{"compound": "InSbTe₃", "system": "sheet, keeping the BiSbTe₃ lattice", "method": "r2SCAN meta-GGA", "work function [eV]": 5.39}
{"compound": "HfMoSe3Te", "space_group": "P3m1", "method": "SCAN", "calculated band gap [eV]": 0.00}
{"compound": "S₃SeW₂", "space_group": "P3m1", "method": "HSE06@PBE", "calculated band gap [eV]": 1.27}
{"compound": "HfO₆Pb₂Ti", "space_group": "P4mm", "method": "DFT (PBE)", "remark": "doubtful: it includes the strain energy of another functional's geometry", "formation energy [eV per atom]": -2.48}